## La5LiS8 (I-4)
r2SCAN meta-GGA results
effective mass of electrons: 0.71 m0

## Cd2SiGePAs3 (P1)
WC results
effective mass of electrons: 0.04 m0

## SrCaAuBi (#216)
DFT (PBEsol) results
remark: doubtful: the gap is so narrow that the bands may be inverted
effective mass of electrons: 0.56 m0

## Sr2BN2I (#166)
revTPSS results
effective mass of electrons: 0.38 m0